Simulation summary

a single Co adatom on Cu(100) covered by one pseudomorphic Ni layer was studied in transition-state theory on RPBE with PBEsol's prefactor (remark: not checked against measurements; the added element's arrangement is assumed), where its rate per path of hopping in the easiest direction (25 °C) equals 0.00043 s⁻¹, its rate per path of hopping in the easiest direction (100 °C) equals 0.71 s⁻¹, its rate per path of hopping in the easiest direction (250 °C) equals 3300 s⁻¹ and its rate per path of hopping in the easiest direction (400 °C) equals 350000 s⁻¹.